Compound & Symmetry & Case & Functional & Remark & Result \\
\hline
MgZn$_7$Se$_8$ & F$\bar{4}$3m & C at an interstitial site, an ordered alloy & r2SCAN with HSE06 band edges & a lower state may be missing & E$_{ZPL}$ (electron capture, initial charge +1) 1.48 eV; Franck–Condon shift for electron capture at charge +1 0.41 eV; average vibrational quantum for electron capture by a centre of charge +1 44 meV; Huang–Rhys factor S (lower bound, electron capture, q = +1) 9.3; classical electron capture barrier ΔE$_b$ (initial charge +1) 0.71 eV; PL FWHM (300 K, electron capture, initial charge +1) 0.38 eV \\
PZT 50/50 (Pb$_2$ZrTiO$_6$) & R3m & Fe at an interstitial site & r2SCAN with HSE06 band edges & a lower state may be missing & no-phonon line energy for hole trapping by the defect in charge state +2 2.04 eV; lattice relaxation energy for hole capture by the +2 charge state 0.61 eV; mean phonon energy of the q → q + 1 hole-capture transition with q = +2 48 meV; Huang–Rhys factor (lower bound) for hole capture in the +2 charge state 12.7; classical hole capture barrier (q = +2) 0.85 eV; PL band width W(300 K) for hole capture by the +2 state 0.47 eV \\
zincblende aluminum phosphide & - & Gd atom occupying an Al lattice site & DD-RSH-CAM & a charge may not be stable & E$_{ZPL}$ (electron capture, initial charge +1) 2.10 eV; Franck–Condon shift for electron capture at charge +1 0.47 eV; average vibrational quantum for electron capture by a centre of charge +1 30 meV; classical electron capture barrier ΔE$_b$ (initial charge +1) 1.39 eV; PL band maximum ħω_max for radiative capture of a CBM electron in charge state +1 1.63 eV; PL FWHM (300 K, electron capture, initial charge +1) 0.39 eV \\
wurtzite CdS & P63mc & Rh on Cd's site & r2SCAN+rVV10 with HSE06 band edges & - & E$_{ZPL}$ (electron capture, initial charge +1) 1.57 eV; Franck–Condon shift for electron capture at charge +1 0.37 eV; average vibrational quantum for electron capture by a centre of charge +1 32 meV; Huang–Rhys factor S (lower bound, electron capture, q = +1) 11.4; classical electron capture barrier ΔE$_b$ (initial charge +1) 0.98 eV; PL FWHM (300 K, electron capture, initial charge +1) 0.35 eV \\
Ga$_7$AlAs$_8$ & F$\bar{4}$3m & P atom occupying a Ga lattice site, an ordered alloy, on the 4a site with 4 As neighbours at a mean 2.46 Å & HSE06 & - & E$_{ZPL}$ (electron capture, initial charge +2) 0.76 eV; Franck–Condon shift for electron capture at charge +2 0.18 eV; average vibrational quantum for electron capture by a centre of charge +2 23 meV; Huang–Rhys factor S (lower bound, electron capture, q = +2) 8.0; classical electron capture barrier ΔE$_b$ (initial charge +2) 0.47 eV; PL band maximum ħω_max for radiative capture of a CBM electron in charge state +2 0.58 eV \\
zirconium silicate (ZrSiO$_4$) & I4$_1$/amd & C atom occupying an O lattice site & r2SCAN with HSE06 band edges & an unsure finite-size correction & E$_{ZPL}$ (electron capture, initial charge +4) 3.35 eV; Franck–Condon shift for electron capture at charge +4 1.25 eV; average vibrational quantum for electron capture by a centre of charge +4 119 meV; classical electron capture barrier ΔE$_b$ (initial charge +4) 0.88 eV; PL FWHM (300 K, electron capture, initial charge +4) 0.92 eV \\
tetragonal lead titanate & - & Nb atom occupying a Pb lattice site & DD-RSH-CAM & - & E$_{ZPL}$ (electron capture, initial charge +3) 1.99 eV; Franck–Condon shift for electron capture at charge +3 0.86 eV; average vibrational quantum for electron capture by a centre of charge +3 75 meV; Huang–Rhys factor S (lower bound, electron capture, q = +3) 11.4; classical electron capture barrier ΔE$_b$ (initial charge +3) 0.37 eV; PL band maximum ħω_max for radiative capture of a CBM electron in charge state +3 1.13 eV \\
YAG (YAG) & - & K atom occupying an Y lattice site & r2SCAN with HSE06 band edges + a polaron self-interaction correction & - & E$_{ZPL}$ (electron capture, initial charge -1) 4.14 eV; Franck–Condon shift for electron capture at charge -1 1.25 eV; average vibrational quantum for electron capture by a centre of charge -1 67 meV; Huang–Rhys factor S (lower bound, electron capture, q = -1) 18.6; classical electron capture barrier ΔE$_b$ (initial charge -1) 1.67 eV; PL FWHM (300 K, electron capture, initial charge -1) 0.73 eV \\